DFT results

We ran PBEsol on r2SCAN+rVV10 geometries on an unsupported orthorhombic GeO2(001) film (α-PbO2 type, Pbcn, 4 cation layers) (hkl relative to a 4.3 Å × 5.3 Å × 4.8 Å cell, unpassivated) (remark: not checked against measurements) and found that its surface formation energy (mean of both faces) is 1.22 J m⁻² and its excess energy over the rutile-type (P42/mnm) bulk crystal is 535.7 meV per cation.
We ran one-shot HSE06 on r2SCAN+rVV10 orbitals and geometries on the 6-cation-layer rutile (P42/mnm) SnO2(100) slab in vacuum (2×1 in-plane cell, uptake of 3 HF per face per 30 Å²) (remark: not checked against measurements) and found that its surface formation energy (mean of both faces, relative to the crystal and free HF at 0 K) is -0.69 J m⁻², its formation energy from bulk rutile (P42/mnm) and free HF molecules at 0 K is -216.7 meV per cation and its mean HF uptake energy per molecule, relative to the adsorbate-free film (negative if downhill) is -1.283 eV.